Computed values

Crystal, Symmetry, System, Method, Remark, Calculated E_g [eV], expt.
ordered Hf₀.₅Zr₀.₅STe, "P2/m, No. 10", "free-standing 2D crystal, number of layers: 1", HSEsol, -, 0.0, -
NaHgSe, "C2/m, No. 12", -, HSE12, -, 2.5, -
ZnHfN₂, "P3m1, No. 156", -, HSE12, -, 3.7, -
V₃W(110) slab, "Fm3̄m, No. 225", 4.3 Å slab, HSE06, -, 0.0, -
HfTi2Te4Se2, C2/c, -, HSE06+D3(BJ), -, 0.0, -
Sc₄FeCo₃(100) slab, "I4/mmm, No. 139", 8.7 Å slab, PBEsol, -, 0.0, -
InAuCuBi, P3m1, "(11-20) surface, 8.7 Å film", r²SCAN+SOC, -, 0.0, -
Cs₂Cd₂OSe₂(010) slab, "C2/m, No. 12", 8.7 Å slab, EV93, -, 1.7, -
LaCoBC, "Cc, No. 9", -, HLE17, -, 0.0, -
γ-cesium lead iodide(010) slab, -, 9.5 Å slab, LDA, -, 2.7, -
CaY₂Ru, -, "film with its surfaces parallel to the (110) planes, roughly 10 angstroms thick, using the ordered phase's crystallographic axes, outermost calcium atoms replaced by magnesium", r²SCAN, -, 0.0, -
CaNiSi₂, "Cmcm, No. 63", -, PBEsol, -, 0.0, -
cubic perovskite rubidium lead bromide, -, -, r²SCAN, -, 2.0, -
MoPtPd(110) slab, "Imm2, No. 44", 11.2 Å slab, HSE06, -, 0.0, -
Zr₂PtPdGa₂(112̄0) slab, "P6̄m2, No. 187", 11.2 Å slab, PBEsol, -, 0.0, -
Sc₃Zr₂N₄, "R3̄m, No. 166", -, PBEsol, -, 0.0, -
Sc₄CNO₂(100) slab, "I4/mmm, No. 139", 9.0 Å slab, HISS, -, 0.0, -
Cd₂ZnS₂Te(010) slab, "Cm, No. 8", 8.3 Å slab, HSE06, -, 2.6, -
Pd₃Al, "I4/mcm, No. 140", -, HISS, -, 0.0, -
Zr2Au2In, P42/mnm, -, HSE06, -, 0.0, -
BaSrSi(110) slab, "F4̄3m, No. 216", 8.2 Å slab, MS-B86bl, doubtful: so small a gap may close between the k-points, 0.0, -
BaOsRhP₂, "I4̄m2, No. 119", -, PBEsol, -, 0.0, -
LiScF₄ (lithium scandium tetrafluoride), "I4₁/a, No. 88", "(001) slab, 7.5 Å slab", HSE12s, -, 9.2, -
Cu4In4Se7S, Imm2, -, B3LYP, -, 1.1, -
RaI₄, "P1̄, No. 2", -, HISS, -, 2.6, -
Fe₂Co, "P6̄m2, No. 187", -, HSE06, -, 0.0, -
ordered Ga₀.₆Al₀.₄Sb(100) slab, "C2, No. 5", 4.8 Å slab, HISS, -, 0.2, "Ga0.6Al0.4Sb (alloy, F-43m): band gap 1.16 eV (300 K, cast ingot, p-type 8.6e17 to 2.8e18 cm-3, optical)"
Sc₂Fe₃Si(101̄0) slab, "P6₃/mmc, No. 194", 4.2 Å slab, HSE06, -, 0.0, -
Ta₆FeGa₂, "P6̄2m, No. 189", -, LAK, -, 0.0, -
VNbO₄(001) slab, "P2/c, No. 13", 10.0 Å slab, PBEsol+DMFT, -, 1.1, -
ordered TaW₀.₅Mo₀.₅(110) slab, "P4/mmm, No. 123", 9.1 Å slab, BEEF-vdW, -, 0.0, -
As3Te4, C2/m, -, r²SCAN+D3(BJ), -, 0.0, -